Relaxed structures from a DFT study of SiH2CH3 adsorbed on Si-terminated tetragonal MoSi2(112) precovered with 6.5 CH3 per nm²

They can include metastable forms and reference structures, such as a clean host or a free molecule. Learned potentials proposed many of the starting structures, and made any amorphous part.

A slab (C9H29Mo24Si61), relaxed in rev-vdW-DF2 with the first 48 atoms held:
123
Lattice="12.8556 0 0 -3.222 9.6417 0 0 0 25" pbc="T T F"
Si 3.178 3.18 6
Si 9.606 3.18 6
Si -0.039 6.394 6
Si 6.389 6.394 6
Si 3.172 9.608 6
Si 9.6 9.608 6
Si 5.609 2.397 6.673
Si 12.036 2.397 6.673
Si 2.392 5.611 6.673
Si 8.82 5.611 6.673
Si -0.825 8.825 6.673
Si 5.603 8.825 6.673
Mo 1.581 1.583 7.321
Mo 8.009 1.583 7.321
Mo 4.793 4.797 7.321
Mo 11.22 4.797 7.321
Mo 1.576 8.011 7.321
Mo 8.004 8.011 7.321
Si 3.982 0.769 7.968
Si 10.41 0.769 7.968
Si 0.765 3.983 7.968
Si 7.193 3.983 7.968
Si 3.977 7.197 7.968
Si 10.404 7.197 7.968
Si 3.196 3.199 8.641
Si 9.624 3.199 8.641
Si -0.02 6.413 8.641
Si 6.407 6.413 8.641
Si 3.191 9.627 8.641
Si 9.619 9.627 8.641
Mo 5.597 2.385 9.289
Mo 12.024 2.385 9.289
Mo 2.38 5.599 9.289
Mo 8.808 5.599 9.289
Mo -0.836 8.813 9.289
Mo 5.591 8.813 9.289
Si 1.57 1.571 9.937
Si 7.997 1.571 9.937
Si 4.781 4.785 9.937
Si 11.209 4.785 9.937
Si 1.564 7.999 9.937
Si 7.992 7.999 9.937
Si 4 0.787 10.609
Si 10.428 0.787 10.609
Si 0.784 4.001 10.609
Si 7.212 4.001 10.609
Si 3.995 7.215 10.609
Si 10.423 7.215 10.609
Mo -0.02 6.418 11.241
Mo 6.409 6.404 11.243
Mo 3.205 9.628 11.247
Mo 9.599 9.627 11.207
Mo 3.198 3.191 11.255
Mo 9.629 3.191 11.331
Si 5.618 2.4 11.886
Si 2.398 5.609 11.861
Si 5.623 8.829 11.887
Si -0.852 8.854 11.882
Si 12.01 2.379 11.951
Si 8.801 5.629 12.014
Si -1.567 4.791 12.632
Si 1.643 1.542 12.652
Si 8.026 1.559 12.7
Si 8.082 8.056 12.678
Si 4.752 4.792 12.778
Si 1.565 8.006 12.75
Mo 4.027 0.786 13.107
Mo 0.827 4.011 13.097
Mo 3.983 7.207 13.103
Mo -2.349 7.261 13.134
Mo 10.464 0.745 13.242
Mo 7.147 3.989 13.188
Si 3.189 3.14 13.834
Si 0.002 6.344 13.81
Si 6.4 6.392 13.756
Si 3.198 9.56 13.805
Si 9.491 3.423 13.938
Si -0.053 1.882 14.378
Si 5.716 2.28 14.513
Si 2.47 5.611 14.471
Si 5.715 8.625 14.491
Si -0.618 8.775 14.472
Si 9.385 9.13 14.5
Si 10.109 5.589 14.912
H 10.238 1.044 15.196
C 9.845 2.115 15.309
Si 7.464 4.673 15.608
H 8.587 5.86 15.642
H 8.877 1.948 15.8
H 10.543 2.556 16.033
C 0.209 2.334 16.229
C 8.979 8.794 16.345
C 5.532 2.079 16.41
H 1.297 2.239 16.394
H -0.065 3.38 16.416
C 2.403 5.629 16.38
H 5.343 5.861 16.382
H 8.496 7.806 16.407
C 5.408 8.749 16.377
C -0.358 8.761 16.366
H 0.726 8.664 16.544
H 8.236 0.103 16.629
H 5.093 1.093 16.619
H 8.225 3.775 16.558
H -0.839 5.413 16.574
C 10.92 5.38 16.629
H 2.25 6.663 16.732
H 4.645 8.008 16.655
H 2.543 0.081 16.798
H 4.85 2.846 16.808
H 1.585 4.999 16.759
H 3.349 5.261 16.805
H 8.293 9.534 16.781
H 6.492 2.159 16.944
C 6.231 5.425 16.856
H -0.874 7.942 16.883
H -0.31 1.689 16.952
H 6.312 8.572 16.973
H 9.89 8.766 16.96
H 10.61 4.45 17.129
H 10.585 6.221 17.256
H 6.728 6.211 17.445
H 5.914 4.639 17.558

A slab (C9H29Mo24Si61), relaxed in rev-vdW-DF2 with the first 48 atoms held:
123
Lattice="12.8556 0 0 -3.222 9.6417 0 0 0 25" pbc="T T F"
Si 3.178 3.18 6
Si 9.606 3.18 6
Si -0.039 6.394 6
Si 6.389 6.394 6
Si 3.172 9.608 6
Si 9.6 9.608 6
Si 5.609 2.397 6.673
Si 12.036 2.397 6.673
Si 2.392 5.611 6.673
Si 8.82 5.611 6.673
Si -0.825 8.825 6.673
Si 5.603 8.825 6.673
Mo 1.581 1.583 7.321
Mo 8.009 1.583 7.321
Mo 4.793 4.797 7.321
Mo 11.22 4.797 7.321
Mo 1.576 8.011 7.321
Mo 8.004 8.011 7.321
Si 3.982 0.769 7.968
Si 10.41 0.769 7.968
Si 0.765 3.983 7.968
Si 7.193 3.983 7.968
Si 3.977 7.197 7.968
Si 10.404 7.197 7.968
Si 3.196 3.199 8.641
Si 9.624 3.199 8.641
Si -0.02 6.413 8.641
Si 6.407 6.413 8.641
Si 3.191 9.627 8.641
Si 9.619 9.627 8.641
Mo 5.597 2.385 9.289
Mo 12.024 2.385 9.289
Mo 2.38 5.599 9.289
Mo 8.808 5.599 9.289
Mo -0.836 8.813 9.289
Mo 5.591 8.813 9.289
Si 1.57 1.571 9.937
Si 7.997 1.571 9.937
Si 4.781 4.785 9.937
Si 11.209 4.785 9.937
Si 1.564 7.999 9.937
Si 7.992 7.999 9.937
Si 4 0.787 10.609
Si 10.428 0.787 10.609
Si 0.784 4.001 10.609
Si 7.212 4.001 10.609
Si 3.995 7.215 10.609
Si 10.423 7.215 10.609
Mo 3.184 3.211 11.25
Mo 9.633 3.202 11.243
Mo 9.616 9.626 11.211
Mo -0.017 6.398 11.28
Mo 6.394 6.408 11.266
Mo 3.192 9.6 11.263
Si 5.583 2.377 11.89
Si 12.043 2.366 11.912
Si 8.837 5.618 11.885
Si 2.32 5.686 11.857
Si -0.855 8.847 11.903
Si 5.622 8.794 11.898
Si 1.611 1.621 12.58
Si 4.978 4.751 12.551
Si 8.007 1.558 12.719
Si 11.2 4.78 12.719
Si 8.052 8.075 12.736
Si 1.569 8.004 12.814
Mo 10.43 0.798 13.111
Mo 7.252 3.968 13.113
Mo 10.418 7.233 13.107
Mo 3.994 0.804 13.153
Mo 0.797 3.943 13.232
Mo 4.05 7.22 13.268
Si 9.6 3.141 13.808
Si 6.49 6.375 13.83
Si -0.175 6.523 13.828
Si 3.129 9.612 13.816
Si 3.119 4.873 13.936
Si -0.679 2.161 14.485
Si 5.702 2.396 14.497
Si 8.908 5.573 14.51
Si -0.916 8.944 14.52
Si 5.465 9.21 14.511
Si 9.408 9.345 14.464
Si 2.846 2.604 14.555
H 0.613 4.344 15.246
C 0.283 5.435 15.32
Si 3.731 6.687 15.794
H -0.657 5.364 15.888
H 1.049 5.92 15.936
H 2.97 5.358 16.04
H 7.982 8.198 16.173
C 8.92 8.77 16.233
C 11.749 2.517 16.33
H 8.588 1.06 16.429
C 5.843 2.405 16.404
C 2.459 2.47 16.418
H 11.32 3.526 16.412
C 8.937 5.373 16.42
C -0.55 8.648 16.387
C 5.38 9.6 16.385
H 1.615 1.78 16.548
H 2.781 7.602 16.531
H 0.544 8.61 16.512
H 5.722 5.399 16.55
H 10.974 1.808 16.652
H 6.906 2.529 16.664
H 8.652 4.348 16.699
H -0.978 7.698 16.741
H 9.69 8.114 16.656
H 5.294 3.254 16.837
H 2.181 3.445 16.846
H 9.945 5.578 16.815
H 5.472 1.472 16.854
H 8.239 6.07 16.905
C 5.193 6.283 16.938
H 4.487 9.218 16.901
H 6.278 9.264 16.922
H 8.772 9.612 16.924
H 3.312 2.071 16.98
H -0.252 2.455 17.019
H 5.918 7.103 17.005
H -0.936 9.456 17.022
H 4.827 6.051 17.95

A slab (C9H29Mo24Si61), relaxed in rev-vdW-DF2 with the first 48 atoms held:
123
Lattice="12.8556 0 0 -3.222 9.6417 0 0 0 25" pbc="T T F"
Si 3.178 3.18 6
Si 9.606 3.18 6
Si -0.039 6.394 6
Si 6.389 6.394 6
Si 3.172 9.608 6
Si 9.6 9.608 6
Si 5.609 2.397 6.673
Si 12.036 2.397 6.673
Si 2.392 5.611 6.673
Si 8.82 5.611 6.673
Si -0.825 8.825 6.673
Si 5.603 8.825 6.673
Mo 1.581 1.583 7.321
Mo 8.009 1.583 7.321
Mo 4.793 4.797 7.321
Mo 11.22 4.797 7.321
Mo 1.576 8.011 7.321
Mo 8.004 8.011 7.321
Si 3.982 0.769 7.968
Si 10.41 0.769 7.968
Si 0.765 3.983 7.968
Si 7.193 3.983 7.968
Si 3.977 7.197 7.968
Si 10.404 7.197 7.968
Si 3.196 3.199 8.641
Si 9.624 3.199 8.641
Si -0.02 6.413 8.641
Si 6.407 6.413 8.641
Si 3.191 9.627 8.641
Si 9.619 9.627 8.641
Mo 5.597 2.385 9.289
Mo 12.024 2.385 9.289
Mo 2.38 5.599 9.289
Mo 8.808 5.599 9.289
Mo -0.836 8.813 9.289
Mo 5.591 8.813 9.289
Si 1.57 1.571 9.937
Si 7.997 1.571 9.937
Si 4.781 4.785 9.937
Si 11.209 4.785 9.937
Si 1.564 7.999 9.937
Si 7.992 7.999 9.937
Si 4 0.787 10.609
Si 10.428 0.787 10.609
Si 0.784 4.001 10.609
Si 7.212 4.001 10.609
Si 3.995 7.215 10.609
Si 10.423 7.215 10.609
Mo 3.186 3.188 11.232
Mo -0.018 6.411 11.234
Mo 6.423 6.416 11.235
Mo 3.196 9.624 11.232
Mo 9.608 9.621 11.209
Mo 9.628 3.202 11.277
Si 5.585 2.434 11.883
Si 12.051 2.366 11.911
Si 2.426 5.582 11.863
Si 5.62 8.83 11.875
Si -0.859 8.867 11.885
Si 8.801 5.612 12.017
Si -1.565 4.785 12.589
Si 1.62 1.6 12.739
Si 1.558 8.003 12.738
Si 8.074 8.058 12.701
Si 8.009 1.565 12.757
Si 4.64 4.665 13.039
Mo 4.022 0.799 13.113
Mo 0.818 4.009 13.127
Mo -2.345 7.238 13.13
Mo 3.994 7.218 13.106
Mo 10.425 0.822 13.157
Mo 7.164 3.97 13.18
Si 6.351 6.38 13.749
Si -0.024 6.374 13.789
Si 3.17 9.545 13.776
Si 9.608 3.219 13.867
Si 3.08 3.055 14.263
Si 2.376 5.707 14.449
Si 9.376 9.22 14.437
Si -0.481 2.094 14.46
Si 5.756 2.249 14.501
Si -0.736 8.864 14.472
Si 5.602 8.873 14.484
Si 10.174 5.467 14.884
Si 7.583 4.458 15.606
H 8.679 5.653 15.661
C 2.856 2.884 16.171
H 8.449 7.747 16.206
C 8.897 8.752 16.237
C 2.369 6.046 16.331
C 5.868 1.907 16.388
C -0.555 2.297 16.368
H 8.404 3.498 16.448
C -0.472 8.772 16.368
C 5.415 8.911 16.387
H 3.035 1.85 16.491
H 1.848 3.185 16.473
H 5.339 5.16 16.506
H 2.117 7.112 16.456
H 5.234 1.042 16.628
H 6.91 1.653 16.634
H -0.784 5.395 16.581
C 10.974 5.362 16.613
H 0.607 8.862 16.567
H 8.68 0.314 16.733
H 11.287 2.075 16.733
H -0.289 3.319 16.66
H 3.57 3.527 16.706
H 4.461 8.464 16.701
H 8.177 9.446 16.687
H 3.365 5.887 16.771
H -0.836 7.835 16.806
H 0.15 1.609 16.856
C 6.373 5.215 16.877
H 1.636 5.44 16.881
H 6.236 8.366 16.872
H 9.784 8.706 16.885
H -0.973 9.613 16.873
H 5.563 2.745 17.025
H 6.605 6.275 17.051
H 10.651 4.464 17.156
H 10.617 6.243 17.17
H 6.439 4.692 17.843

A slab (C9H29Mo24Si61), relaxed in rev-vdW-DF2 with the first 48 atoms held:
123
Lattice="12.8556 0 0 -3.222 9.6417 0 0 0 25" pbc="T T F"
Si 3.178 3.18 6
Si 9.606 3.18 6
Si -0.039 6.394 6
Si 6.389 6.394 6
Si 3.172 9.608 6
Si 9.6 9.608 6
Si 5.609 2.397 6.673
Si 12.036 2.397 6.673
Si 2.392 5.611 6.673
Si 8.82 5.611 6.673
Si -0.825 8.825 6.673
Si 5.603 8.825 6.673
Mo 1.581 1.583 7.321
Mo 8.009 1.583 7.321
Mo 4.793 4.797 7.321
Mo 11.22 4.797 7.321
Mo 1.576 8.011 7.321
Mo 8.004 8.011 7.321
Si 3.982 0.769 7.968
Si 10.41 0.769 7.968
Si 0.765 3.983 7.968
Si 7.193 3.983 7.968
Si 3.977 7.197 7.968
Si 10.404 7.197 7.968
Si 3.196 3.199 8.641
Si 9.624 3.199 8.641
Si -0.02 6.413 8.641
Si 6.407 6.413 8.641
Si 3.191 9.627 8.641
Si 9.619 9.627 8.641
Mo 5.597 2.385 9.289
Mo 12.024 2.385 9.289
Mo 2.38 5.599 9.289
Mo 8.808 5.599 9.289
Mo -0.836 8.813 9.289
Mo 5.591 8.813 9.289
Si 1.57 1.571 9.937
Si 7.997 1.571 9.937
Si 4.781 4.785 9.937
Si 11.209 4.785 9.937
Si 1.564 7.999 9.937
Si 7.992 7.999 9.937
Si 4 0.787 10.609
Si 10.428 0.787 10.609
Si 0.784 4.001 10.609
Si 7.212 4.001 10.609
Si 3.995 7.215 10.609
Si 10.423 7.215 10.609
Mo 3.191 3.192 11.199
Mo -0.015 6.401 11.245
Mo 6.416 6.404 11.247
Mo 3.204 9.622 11.242
Mo 9.609 3.193 11.321
Mo 9.613 9.637 11.272
Si 11.955 2.46 11.84
Si 5.597 2.4 11.905
Si 2.385 5.575 11.887
Si -0.842 8.839 11.907
Si 5.609 8.818 11.876
Si 8.803 5.626 12.016
Si 1.813 1.597 12.553
Si -1.584 4.797 12.649
Si 7.994 1.561 12.736
Si 4.749 4.768 12.732
Si 1.576 7.982 12.738
Si 8.061 8.033 12.682
Mo 4.064 0.777 13.111
Mo 0.812 3.991 13.139
Mo 3.989 7.178 13.095
Mo 10.419 0.727 13.198
Mo 7.14 3.989 13.198
Mo -2.35 7.245 13.152
Si 0.02 6.311 13.811
Si 6.371 6.401 13.766
Si 3.181 9.535 13.801
Si -0.108 1.623 13.882
Si 9.492 3.41 13.922
Si 2.989 2.892 14.421
Si 5.554 2.423 14.524
Si 2.665 5.406 14.458
Si -0.414 8.643 14.502
Si 5.633 8.696 14.475
Si 9.349 8.997 14.564
Si 10.124 5.573 14.924
H 10.263 1.047 15.18
C 10.042 2.159 15.286
Si 7.451 4.687 15.611
H 8.613 5.851 15.667
H 10.917 2.573 15.807
H 9.184 2.127 15.975
H 1.744 1.539 16.122
C 2.308 2.481 16.181
C 2.499 5.76 16.341
C 5.688 2.04 16.404
H 5.306 5.829 16.387
C -0.165 8.553 16.396
C 5.434 8.826 16.372
C 9.045 8.892 16.445
H 1.616 3.258 16.533
H -0.84 4.959 16.483
H 2.635 6.84 16.503
H 8.246 0.173 16.627
H 5.122 1.124 16.625
H 8.195 3.773 16.561
C 10.953 5.215 16.605
H 0.923 8.507 16.568
H 6.741 1.879 16.683
H 1.51 5.47 16.724
H 8.483 7.974 16.679
H 4.718 8.066 16.715
H 11.717 0.116 16.841
H 3.107 2.361 16.929
H 3.265 5.224 16.922
C 6.234 5.476 16.855
H -0.627 7.668 16.852
H 6.379 8.695 16.915
H -0.539 9.456 16.9
H 5.297 2.852 17.032
H -2.843 8.83 16.966
H 10.447 4.391 17.127
H -1.978 6.111 17.241
H 6.708 6.332 17.359
H 5.984 4.739 17.633

A slab (C9H29Mo24Si61), relaxed in rev-vdW-DF2 with the first 48 atoms held:
123
Lattice="12.8556 0 0 -3.222 9.6417 0 0 0 25" pbc="T T F"
Si 3.178 3.18 6
Si 9.606 3.18 6
Si -0.039 6.394 6
Si 6.389 6.394 6
Si 3.172 9.608 6
Si 9.6 9.608 6
Si 5.609 2.397 6.673
Si 12.036 2.397 6.673
Si 2.392 5.611 6.673
Si 8.82 5.611 6.673
Si -0.825 8.825 6.673
Si 5.603 8.825 6.673
Mo 1.581 1.583 7.321
Mo 8.009 1.583 7.321
Mo 4.793 4.797 7.321
Mo 11.22 4.797 7.321
Mo 1.576 8.011 7.321
Mo 8.004 8.011 7.321
Si 3.982 0.769 7.968
Si 10.41 0.769 7.968
Si 0.765 3.983 7.968
Si 7.193 3.983 7.968
Si 3.977 7.197 7.968
Si 10.404 7.197 7.968
Si 3.196 3.199 8.641
Si 9.624 3.199 8.641
Si -0.02 6.413 8.641
Si 6.407 6.413 8.641
Si 3.191 9.627 8.641
Si 9.619 9.627 8.641
Mo 5.597 2.385 9.289
Mo 12.024 2.385 9.289
Mo 2.38 5.599 9.289
Mo 8.808 5.599 9.289
Mo -0.836 8.813 9.289
Mo 5.591 8.813 9.289
Si 1.57 1.571 9.937
Si 7.997 1.571 9.937
Si 4.781 4.785 9.937
Si 11.209 4.785 9.937
Si 1.564 7.999 9.937
Si 7.992 7.999 9.937
Si 4 0.787 10.609
Si 10.428 0.787 10.609
Si 0.784 4.001 10.609
Si 7.212 4.001 10.609
Si 3.995 7.215 10.609
Si 10.423 7.215 10.609
Mo 3.183 3.203 11.218
Mo 9.623 3.22 11.246
Mo -0.037 6.407 11.208
Mo 6.394 6.419 11.266
Mo -3.212 9.615 11.296
Mo 3.199 9.592 11.263
Si 5.577 2.404 11.883
Si 12.039 2.414 11.879
Si 2.314 5.629 11.853
Si 8.838 5.621 11.888
Si 5.621 8.811 11.877
Si -0.834 8.818 11.966
Si 4.844 4.772 12.639
Si 1.647 1.633 12.715
Si 7.995 1.587 12.723
Si -1.602 4.856 12.675
Si 1.638 7.961 12.676
Si 7.991 8.006 12.754
Mo 4.059 0.809 13.109
Mo 10.404 0.816 13.065
Mo 0.764 4.016 13.146
Mo 7.209 3.986 13.116
Mo 10.435 7.191 13.232
Mo 4.057 7.209 13.282
Si 12.684 0.141 13.808
Si 9.602 3.186 13.8
Si 6.448 6.367 13.832
Si 3.157 9.624 13.816
Si 2.746 5.17 14.178
Si -0.264 6.007 14.448
Si -0.023 8.389 14.431
Si 5.66 2.446 14.501
Si 11.918 2.495 14.532
Si 2.99 2.793 14.464
Si 8.805 5.56 14.504
Si 5.496 9.199 14.495
H 10.283 7.633 15.263
C 9.9 8.707 15.325
Si 3.747 6.781 15.762
H 8.93 8.605 15.841
H 2.657 5.539 15.894
H -2.241 9.223 15.977
C 2.438 2.589 16.293
C -0.54 5.682 16.321
C 0.156 8.785 16.302
H 1.731 1.751 16.377
C 5.931 2.245 16.391
C 11.752 2.265 16.442
H -0.934 4.668 16.447
H 5.502 5.137 16.377
C 8.739 5.491 16.414
C 5.623 9.395 16.395
H 3.256 0.217 16.477
H 8.994 0.829 16.578
H 7.017 2.2 16.567
H 1.927 3.495 16.649
H 2.905 7.685 16.616
H 1.194 8.519 16.558
H 11.677 1.192 16.672
H 7.895 4.859 16.723
H 5.468 1.326 16.779
H 10.825 2.741 16.799
H 9.667 5.056 16.813
H -1.242 6.38 16.796
H 6.522 8.875 16.763
H 0.42 5.737 16.86
C 5.024 5.978 16.898
H 8.61 6.489 16.863
H 3.292 2.39 16.958
H -0.259 2.682 17.006
H 5.538 3.104 16.954
H -0.509 8.228 16.973
H 4.753 9.063 16.982
H 5.811 6.697 17.166
H 4.556 5.611 17.825

A slab (C8H24Mo24Si60), relaxed in rev-vdW-DF2 with the first 48 atoms held:
116
Lattice="12.8556 0 0 -3.222 9.6417 0 0 0 25" pbc="T T F"
Si 3.178 3.18 6
Si 9.606 3.18 6
Si -0.039 6.394 6
Si 6.389 6.394 6
Si 3.172 9.608 6
Si 9.6 9.608 6
Si 5.609 2.397 6.673
Si 12.036 2.397 6.673
Si 2.392 5.611 6.673
Si 8.82 5.611 6.673
Si -0.825 8.825 6.673
Si 5.603 8.825 6.673
Mo 1.581 1.583 7.321
Mo 8.009 1.583 7.321
Mo 4.793 4.797 7.321
Mo 11.22 4.797 7.321
Mo 1.576 8.011 7.321
Mo 8.004 8.011 7.321
Si 3.982 0.769 7.968
Si 10.41 0.769 7.968
Si 0.765 3.983 7.968
Si 7.193 3.983 7.968
Si 3.977 7.197 7.968
Si 10.404 7.197 7.968
Si 3.196 3.199 8.641
Si 9.624 3.199 8.641
Si -0.02 6.413 8.641
Si 6.407 6.413 8.641
Si 3.191 9.627 8.641
Si 9.619 9.627 8.641
Mo 5.597 2.385 9.289
Mo 12.024 2.385 9.289
Mo 2.38 5.599 9.289
Mo 8.808 5.599 9.289
Mo -0.836 8.813 9.289
Mo 5.591 8.813 9.289
Si 1.57 1.571 9.937
Si 7.997 1.571 9.937
Si 4.781 4.785 9.937
Si 11.209 4.785 9.937
Si 1.564 7.999 9.937
Si 7.992 7.999 9.937
Si 4 0.787 10.609
Si 10.428 0.787 10.609
Si 0.784 4.001 10.609
Si 7.212 4.001 10.609
Si 3.995 7.215 10.609
Si 10.423 7.215 10.609
Mo 9.6 9.624 11.212
Mo 3.198 3.188 11.251
Mo 9.641 3.184 11.285
Mo -0.026 6.419 11.252
Mo 6.414 6.427 11.254
Mo 3.202 9.631 11.253
Si 5.617 2.4 11.87
Si 2.399 5.612 11.864
Si 8.83 5.628 11.883
Si -0.862 8.839 11.898
Si 5.614 8.828 11.892
Si 12.018 2.388 11.95
Si 1.649 1.548 12.633
Si 8.001 1.568 12.714
Si 1.57 8.004 12.748
Si 8.048 8.068 12.657
Si 4.78 4.792 12.776
Si 11.238 4.794 12.793
Mo 4.028 0.786 13.126
Mo 0.835 4.012 13.099
Mo 7.198 4.013 13.092
Mo 3.992 7.209 13.108
Mo 10.428 7.238 13.145
Mo 10.446 0.756 13.242
Si 3.205 3.15 13.832
Si 9.484 3.317 13.826
Si -0.012 6.35 13.832
Si 6.419 6.381 13.813
Si 3.181 9.585 13.833
Si -0.019 1.941 14.405
Si 5.678 2.425 14.486
Si 2.496 5.613 14.482
Si 8.807 5.67 14.53
Si -0.666 8.747 14.491
Si 5.624 8.7 14.502
Si 9.375 9.203 14.474
H 10.274 1.153 15.269
C 9.893 2.226 15.339
H 8.923 2.118 15.851
H 10.606 2.739 15.995
C 0.204 2.426 16.256
H 8.345 7.943 16.342
C 8.922 8.875 16.309
H 1.294 2.381 16.433
C 5.659 2.434 16.396
H -0.112 3.469 16.413
C 8.805 5.452 16.442
C 2.553 5.624 16.388
C 5.433 8.694 16.409
C -0.445 8.77 16.392
H 0.638 8.713 16.591
H 11.521 0.025 16.746
H 8.743 4.384 16.7
H 3.59 5.448 16.718
H 4.465 8.232 16.654
H 2.409 0.076 16.817
H 8.678 0.064 16.843
H 4.888 1.759 16.798
H 6.641 2.12 16.786
H 5.466 3.459 16.753
H 1.899 4.865 16.839
H 2.248 6.62 16.751
H 7.936 5.948 16.9
H 9.72 5.872 16.887
H -0.945 7.928 16.891
H 6.231 8.103 16.882
H 9.811 8.742 16.941
H -0.292 1.774 16.986
